{"compound": "Rb4BeBr6", "space_group": "Cm", "method": "r²SCAN+rVV10", "energy above the ground-state hull [meV atom⁻¹]": 59, "crystal binding energy relative to isolated atoms [eV/atom]": 3.21, "theoretical density [g/cm³]": 3.52}